DFT results

Task: estimate the SevenNet-0 (machine-learned potential) result for Pd6Au2Mg3Cd intermetallic (I4mm) (on the lattice of Pd6Au2Zn3Cd) (remark: doubtful: it relaxed to a cell whose proportions differ from the given one's by over 8%).
Answer: lowest Γ-point phonon frequency excluding acoustic modes (imaginary reported as negative) 47.91 cm-1

Q: What does r²SCAN give for Pd7Cd intermetallic (Fm-3m) (+2.4% uniaxial strain along [110], other dimensions held)?
A: The lowest Γ-point phonon frequency excluding acoustic modes (imaginary reported as negative) is 80.93 cm-1.

Q: What does r²SCAN give for Cd2Se2Te3Zn3 (R3m)?
A: The lowest Γ-point phonon frequency excluding acoustic modes (imaginary reported as negative) is 22.94 cm-1, the lattice thermal conductivity at 300 K, averaged over x, y and z is 3.365 W m⁻¹ K⁻¹, the phonon thermal conductivity perpendicular to the c-axis at 300 K is 3.811 W m⁻¹ K⁻¹ and the average lattice thermal conductivity of the isotopically pure crystal at 300 K is 3.420 W m⁻¹ K⁻¹.

Task: estimate the CHGNet 0.3.0 (machine-learned potential) result for Ti3Co2Ir3 intermetallic (P-62m) (-2.4% uniaxial strain along [0001]).
Answer: lowest Γ-point phonon frequency excluding acoustic modes (imaginary reported as negative) 57.12 cm-1

Q: What does r²SCAN give for As2In5P2Sb (I-4m2)?
A: The lowest Γ-point phonon frequency excluding acoustic modes (imaginary reported as negative) is 38.82 cm-1, the lattice thermal conductivity at 300 K, averaged over x, y and z is 15.15 W m⁻¹ K⁻¹, the phonon thermal conductivity perpendicular to the c-axis at 300 K is 17.46 W m⁻¹ K⁻¹ and the average lattice thermal conductivity of the isotopically pure crystal at 300 K is 15.20 W m⁻¹ K⁻¹.

Task: estimate the PET-OMAD-S (machine-learned potential) result for Al3AsP2 (Pmn21).
Answer: lowest Γ-point phonon frequency excluding acoustic modes (imaginary reported as negative) 74.63 cm-1, lattice thermal conductivity at 300 K, averaged over x, y and z 31.13 W m⁻¹ K⁻¹ and average lattice thermal conductivity of the isotopically pure crystal at 300 K 31.13 W m⁻¹ K⁻¹

Q: What does MACE-MPA-0 (machine-learned potential) give for CrNi4 intermetallic (I4/m) (on the lattice of WNi4)?
A: The lowest Γ-point phonon frequency excluding acoustic modes (imaginary reported as negative) is 151.2 cm-1.

Q: What does GFN1-xTB (tight binding) give for CGe3Si2 (Imm2)?
A: The lowest Γ-point phonon frequency excluding acoustic modes (imaginary reported as negative) is 72.91 cm-1.